Simulation summary

compound  system  method  remark  binding energy (positive if bound) relative to 2 separate atoms of interstitial H 7.9 Å into the Si (Fermi level at the CBM of Si) [eV]
V_Si + 2 H near the HfO<sub>2</sub>/Si(001) interface  3.1 Å beneath the top (001) surface of Si in contact with HfO<sub>2</sub>, interface 1  hybrid DFT (HSE06)  one site in one model; not checked against measurements  3.84